| compound | system | functional | isotropic ¹¹B hyperfine coupling a [MHz] | axial ¹¹B hyperfine coupling b (A∥ = a + 2b) [MHz] | net spin on the atom (in its Voronoi cell) [electrons] |
|---|---|---|---|---|---|
| h-boron nitride | O-O pair (ON–ON), at the measured lattice, charge -1, spin 1/2, about C1 symmetry, nucleus: B with 1 O at 1.41 Å, 1 N at 1.58 Å and 1 B at 1.63 Å, with the most spin | DD-PBE0 on HSE06 geometries | 18.8 | 21.3 | 0.301 |